DFT results

Task: estimate the HSE06 (relaxed in HSE06) result for interstitial N2 in low-density a-InGaZnO4 (5.53 g/cm³) (next to a void, where at charge 0 it settles as molecular N2, both N atoms lacking metal bonds, Fermi level at the bottom of the conduction band, N2 gas as the reference state) (remark: a learned potential made the glass; not checked against measurements; without dispersion; one site in one model).
Answer: ΔEf (charge 0) 0.63 eV

Task: estimate the optB88-vdW//rev-vdW-DF2 result for adsorbed CH2NC on Si-terminated CoSi2(111) (remark: the same calculation in rev-vdW-DF2 missed its lab check).
Answer: formation energy taking CH4(g), NH3(g) and H2(g) as reference states 3.42 eV

Task: estimate the r²SCAN+rVV10//rev-vdW-DF2 result for Ni(CO)3 adsorbed on Ni/Si-terminated NiSi(111) precovered with 5.2 Si per nm² (1.16 nm² cell) (remark: the same calculation in rev-vdW-DF2 missed its lab check on clean surfaces).
Answer: ΔE_form (ref. Ni(s), CH4(g), H2O(g), H2(g)) 5.60 eV

Task: estimate the RPBE//rev-vdW-DF2 result for Al(CH3CH(CH2)CH3)(N(CH3)2) adsorbed on Al/Sc-terminated Al3Sc(111) (remark: the same calculation in rev-vdW-DF2 missed its lab check).
Answer: ΔE_form (ref. Al(s), CH4(g), NH3(g), H2(g)) 4.77 eV

Q: What does r²SCAN give for interstitial H in amorphous In-Ga-Zn oxide (In:Ga:Zn = 2:2:1) (mean over sites, Fermi level at the conduction band minimum, against ½H2) (remark: a learned potential made the glass; not checked against measurements; some of its traps are shallow in r2SCAN, and may ionise in a larger cell)?
A: The ΔEf (charge -1) is 0.79 eV.

Task: estimate the HSE06 result for molecular H2 trapped interstitially in an amorphous In/Ga/Zn oxide, In:Ga:Zn = 2:1:2 (mean for sites next to voids, Fermi energy at the conduction band edge, with respect to gaseous H2) (remark: a learned potential made the glass; not checked against measurements).
Answer: defect formation energy (DFE) for q = 0, H2 in molecular form 0.26 eV

Task: estimate the RPBE//rev-vdW-DF2 result for atomic N on F-precovered Ir(111) (13.6 F/nm²) (lateral cell area: 1.03 nm²) (remark: the same calculation in rev-vdW-DF2 missed its lab check on clean surfaces).
Answer: energy of formation from NH3(g) and H2(g) 2.21 eV and change in adsorption energy relative to the clean surface (positive = weaker binding) 1.30 eV

Q: What does r²SCAN+rVV10//rev-vdW-DF2 give for BCl2 on Ru(0001) (remark: the same calculation in rev-vdW-DF2 missed its lab check; some starts fell apart, so it may be short-lived)?
A: The formation energy taking HCl(g), BH3(g) and H2(g) as reference states is -3.55 eV.

Task: estimate the rev-vdW-DF2 result for COOH(ads) on F-precovered Mo(110) with an F areal density of 7.1 × 10^14 cm⁻² (lateral cell area: 1.12 nm²) (remark: this method missed its lab check on clean surfaces).
Answer: formation energy taking H2O(g), CH4(g) and H2(g) as reference states 0.87 eV and change in adsorption energy relative to the clean surface (positive = weaker binding) 0.31 eV

Task: estimate the RPBE//rev-vdW-DF2 result for CCHC(O)CHCC on Rh(211) (remark: the same calculation in rev-vdW-DF2 missed its lab check).
Answer: formation energy taking CH4(g), H2O(g) and H2(g) as reference states 9.00 eV

Q: What does r²SCAN give for one F atom replacing one O atom in amorphous In-Ga-Zn oxide (In:Ga:Zn atomic ratio 1:1:2) (O site, original bond lengths Zn–O 1.98 Å, In–O 2.11 Å, Zn–O 2.13 Å, In–O 2.21 Å, EF at the CBM, referenced to ½F2 and ½O2) (remark: a learned potential made the glass; not checked against measurements; one site in one model; in a larger cell the conduction band may take its electrons)?
A: The ΔEf (charge -1) is 1.51 eV.

Q: What does rev-vdW-DF2 give for CH on Cu(111) (remark: this method missed its lab check)?
A: The energy of formation from CH4(g) and H2(g) is 2.43 eV.

Task: estimate the HISS result for oxygen vacancy (V_O) close to the interface between amorphous HfO2 and amorphous In3GaZn2O8 (z = 3.4 Å into a-HfO2 (z = 0 at interface 1), bonding neighbors: 3 Hf, EF = 0 at the a-In3GaZn2O8 VBM, O2 molecules as chemical potential reference) (remark: one site in one model; not checked against measurements).
Answer: ΔEf, charge state 0 6.44 eV

Q: What does r²SCAN give for an O vacancy near the interface of nitrided SiO2 on the polar faces of 4H-SiC (0.6 Å into the amorphous SiO2 from interface 2, the C face, (000-1), of 4H-SiC against nitrided SiO2, at a site bonded to 1 C + 1 Si, Fermi level at the VBM of 4H-SiC, against O2 molecules) (remark: one site in one model; not checked against measurements)?
A: The ΔEf, charge state 0 is 2.33 eV, the ΔEf, charge state -1 is 5.55 eV and the ΔEf, charge state -2 is 10.22 eV.

Task: estimate the RPBE//rev-vdW-DF2 result for CH2CCHC* on Al/Ir-terminated IrAl(110) (remark: the same calculation in rev-vdW-DF2 missed its lab check).
Answer: energy of formation from CH4(g) and H2(g) 6.49 eV

Q: What does RPBE//rev-vdW-DF2 give for Cp adsorbed on Al-terminated γ-TiAl(110) (remark: the same calculation in rev-vdW-DF2 missed its lab check)?
A: The energy of formation from CH4(g) and H2(g) is 6.55 eV.

Q: What does rev-vdW-DF2 give for atomic H adsorbed on Al/Ni-terminated NiAl(110) precovered with 12.8 Al per nm² (lateral cell area: 0.94 nm²) (remark: this method missed its lab check on clean surfaces)?
A: The ΔEf (vs. H2(g)) is -0.09 eV and the change in adsorption energy relative to the clean surface (positive = weaker binding) is 0.22 eV.

Task: estimate the PBEsol on r²SCAN geometries result for V_Ta^{×} in tantalum nitride (Ta2N) in P-31m, no. 162 (remark: not checked against measurements).
Answer: formation energy referenced to bulk Ta 2.77 eV

Q: What does HISS give for one N atom replacing one O atom in amorphous In-Ga-Zn oxide (In:Ga:Zn atomic ratio 1:1:4) (O site originally coordinated by two Ga (1.84, 1.88 Å) and two Zn (2.02, 2.25 Å), Fermi level at the CBM, relative to ½N2 and ½O2) (remark: a learned potential made the glass; not checked against measurements, and a related check on crystals missed; one site in one model)?
A: The ΔEf (charge +1) is 5.54 eV.

Task: estimate the optB88-vdW//rev-vdW-DF2 result for Al(C2H5)I on Al-terminated θ-CuAl2(001) (remark: the same calculation in rev-vdW-DF2 missed its lab check).
Answer: ΔE_form (ref. Al(s), CH4(g), HI(g), H2(g)) -1.02 eV

Q: What does rev-vdW-DF2 give for NiCp adsorbed on Si-terminated NiSi2(111) (remark: this method missed its lab check)?
A: The formation energy relative to Ni(s), CH4(g) and H2(g) is 4.63 eV.

Q: What does HSE06 give for one F atom replacing one O atom in amorphous In-Ga-Zn oxide (In:Ga:Zn atomic ratio 1:3:2) (site: O, original coordination: 2 Ga (1.86, 1.89 Å) + 1 In (2.19 Å), Fermi level: CBM, reference states: ½F2 and ½O2) (remark: a learned potential made the glass; not checked against measurements; one site in one model; includes a lasting rearrangement of the glass)?
A: The ΔEf (charge -1) is 0.27 eV.

Task: estimate the RPBE//rev-vdW-DF2 result for Pt(cyclo[CCHCHCHCH])(CH3)3 adsorbed on Si-terminated PtSi(011) (axes b < a < c) (remark: the same calculation in rev-vdW-DF2 missed its lab check).
Answer: formation energy relative to Pt(s), CH4(g) and H2(g) 9.84 eV

Task: estimate the RPBE//rev-vdW-DF2 result for Zr(cyclo[CCHCHCHCH]) adsorbed on Si-terminated ZrSi2(021) (axes c < a < b) (remark: the same calculation in rev-vdW-DF2 missed its lab check).
Answer: formation energy relative to Zr(s), CH4(g) and H2(g) 5.14 eV